Simulation summary

orthorhombic Ge₅Si (space group Imm2), +1.5% (001) biaxial strain, out-of-plane dimension fixed by r²SCAN -> nearest-neighbor distance averaged over all atoms 2.443 Å, shortest center-to-vertex distance in the Si coordination polyhedron 2.424 Å, maximum first-shell Si–neighbour separation r_max 2.439 Å
hexagonal CaYNH₂ (space group P-6m2), fixed CaScNH₂ cell by PBE+D3(BJ) -> nearest-neighbor distance averaged over all atoms 2.198 Å, average distance from the Y site to its 3 nearest neighbors 2.008 Å
orthorhombic RbLiTa₂O₆ (space group Pmm2), fixed KLiTa₂O₆ cell by PBEsol -> nearest-neighbor distance averaged over all atoms 2.028 Å, average distance from the Rb site to its 12 nearest neighbors 2.838 Å
tetragonal RbCo₂As₂ (space group I4/mmm), fixed CsCo₂As₂ cell by r²SCAN -> nearest-neighbor distance averaged over all atoms 2.566 Å, average distance from the Rb site to its 20 nearest neighbors 3.893 Å
orthorhombic Al₂NAs (space group Pmn2₁), uniaxial [100] strain of +2%, laterally clamped by LDA -> nearest-neighbor distance averaged over all atoms 2.027 Å, shortest center-to-vertex distance in the Al coordination polyhedron 1.905 Å, maximum first-shell Al–neighbour separation r_max 2.000 Å
WPtS₄, sheet by PBEsol -> nearest-neighbor distance averaged over all atoms 2.356 Å, vertical height h between the lowest and highest atoms 3.225 Å, unit-cell parameter a 3.284 Å, unit cell dimension b 5.887 Å, average distance from the Pt site to its 8 nearest neighbors 2.568 Å
monoclinic Ta₃Nb₃As₂P₄ (space group Cm), -3% (001) biaxial strain, out-of-plane dimension fixed by PBE -> nearest-neighbor distance averaged over all atoms 2.500 Å, shortest center-to-vertex distance in the P coordination polyhedron 2.473 Å, maximum first-shell P–neighbour separation r_max 2.529 Å
alpha-YbH₂, uniaxial [100] strain of +2%, laterally clamped by PBEsol -> nearest-neighbor distance averaged over all atoms 2.241 Å, shortest center-to-vertex distance in the Yb coordination polyhedron 2.180 Å
ZrOSe (space group I-4m2), on the lattice of ZrOS by PBEsol -> nearest-neighbor distance averaged over all atoms 2.257 Å, average distance from the Se site to its 3 nearest neighbors 2.457 Å
monoclinic Al₆N₅P (space group Cm), fixed Ga₆N₅P cell by PBEsol -> nearest-neighbor distance averaged over all atoms 1.970 Å, avg. 1NN shell distance (Al site) 2.003 Å
InAl5P2As4 (space group Pmm2), +2.4% biaxial strain in the (010) plane, other dimensions held by PBEsol -> nearest-neighbor distance averaged over all atoms 2.474 Å, shortest center-to-vertex distance in the In coordination polyhedron 2.562 Å, maximum first-shell In–neighbour separation r_max 2.632 Å
rhombohedral Hf₂Mo₃C₅ (space group R-3m), +3% (0001) biaxial strain, out-of-plane dimension fixed by PBEsol -> nearest-neighbor distance averaged over all atoms 2.239 Å, shortest center-to-vertex distance in the C coordination polyhedron 2.185 Å, maximum first-shell C–neighbour separation r_max 2.317 Å